DFT results

CuAuGa2S4 (I-4) / hybrid DFT (HSE06) / calculated electronic band gap 1.6 eV
zinc monoxide (R3m) / DFT (r2SCAN) / calculated electronic band gap 1.2 eV [expt.: ZnO (P63mc): band gap 3.4 eV (298 K)]
β-YPS (C2/m) / MGGAC / calculated electronic band gap 5.7 eV
InGaAlPAs2 (Cm) / hybrid DFT (HSE06) / calculated electronic band gap 1.8 eV
Mg2H2O3 (P-3m1) / DD-r2SCANH / calculated electronic band gap 8.1 eV
HgRh2O4 (Fd-3m) / r2SCAN-L / calculated electronic band gap 0.8 eV
LiZrPtIn (F-43m), +1% (001) biaxial strain / hybrid DFT (HSE06) / calculated electronic band gap 1.4 eV
CuInSnTe3Se (P1) / optB88-vdW / calculated electronic band gap 0.2 eV